First-principles data

HSE06 + spin-orbit coupling run on Hg0.125Zn0.375Mg0.5S0.4375Se0.5625/Si0.125Ge0.875 on Ge(110) (remark: this method failed a lab check: barrier for electrons) finished: CBO (Si₀.₁₂₅Ge₀.₈₇₅ relative to Hg₀.₁₂₅Zn₀.₃₇₅Mg₀.₅S₀.₄₃₇₅Se₀.₅₆₂₅) = -0.097 eV
r2SCAN+rVV10 run on cubic CoGa(110) with an antifluorite Ir₂P(110) overlayer finished: work of separation = 4.00 J/m2, shortest nearest-neighbour distance across the interface = 2.38 Å, contact potential difference = 0.14 eV